Simulation summary

Q: What does r²SCAN+rVV10 give for cubic ScNiSn [F-43m]?
A: The calculated bandgap energy is 0.0 eV.

Task: estimate the DFT (PBEsol) result for Sr2Cu2HgO2Se2 [I4/mmm].
Answer: near-Fermi-level density of states (DOS, window half-width ≈ 0.2 eV) 0.054 states/eV per atom

Task: estimate the PET-OMat-S (machine-learned potential) result for stannite Cu2ZnSiTe4 [I-42m].
Answer: heat of formation -0.2 eV per atom

Task: estimate the r2SCAN meta-GGA result for rhombohedral Ti3N4 [R-3m].
Answer: atomic volume 10 Å3/atom